{"compound": "ordered Ba₀.₅Ca₀.₅MoO₄", "space_group": "I4̄m2, No. 119", "method": "r2SCAN", "modulus of the calcium nuclear quadrupole coupling e²Qq/h [MHz]": 0.715, "highest zero-field quadrupole resonance frequency of the Ca nuclei [MHz]": 0.153}
{"compound": "LaNiRhGa₂", "space_group": "P4/nmm, No. 129", "method": "r2SCAN", "modulus of the nickel nuclear quadrupole coupling e²Qq/h [MHz]": 12.9, "highest zero-field quadrupole resonance frequency of the Ni nuclei [MHz]": 6.46, "principal EFG component Vzz at the Rh site [×10²¹ V/m²]": -4.71, "EFG asymmetry (Rh)": 0.00}
{"compound": "Ca₂MgCu₃As₄", "space_group": "P4̄m2, No. 115", "method": "r2SCAN", "modulus of the magnesium nuclear quadrupole coupling e²Qq/h [MHz]": 0.968, "highest zero-field quadrupole resonance frequency of the Mg nuclei [MHz]": 0.290}
{"compound": "CuAu6Al2", "space_group": "Fmmm", "method": "r2SCAN", "modulus of the aluminum nuclear quadrupole coupling e²Qq/h [MHz]": 1.50, "highest zero-field quadrupole resonance frequency of the Al nuclei [MHz]": 0.399}
{"compound": "Mg₂Ni₃Ga₄", "space_group": "Fmmm, No. 69", "method": "r2SCAN", "modulus of the gallium nuclear quadrupole coupling e²Qq/h [MHz]": 30.6, "highest zero-field quadrupole resonance frequency of the Ga nuclei [MHz]": 15.9}
{"compound": "ordered Ba₁.₅Sr₀.₅LaTe₃", "space_group": "C2/m, No. 12", "method": "r2SCAN+rVV10", "modulus of the lanthanum nuclear quadrupole coupling e²Qq/h [MHz]": 3.94, "highest zero-field quadrupole resonance frequency of the La nuclei [MHz]": 0.843}
{"compound": "LaNi2Al2", "space_group": "Fddd", "method": "r2SCAN", "modulus of the nickel nuclear quadrupole coupling e²Qq/h [MHz]": 19.4, "highest zero-field quadrupole resonance frequency of the Ni nuclei [MHz]": 10.6, "principal EFG component Vzz at the Al site [×10²¹ V/m²]": 2.70, "EFG asymmetry (Al)": 0.36, "modulus of the aluminum nuclear quadrupole coupling e²Qq/h [MHz]": 9.56, "highest zero-field quadrupole resonance frequency of the Al nuclei [MHz]": 2.80}
{"compound": "Ni₂PdZn₈", "space_group": "Cmmm, No. 65", "method": "r2SCAN", "modulus of the palladium nuclear quadrupole coupling e²Qq/h [MHz]": 74.6, "highest zero-field quadrupole resonance frequency of the Pd nuclei [MHz]": 22.0}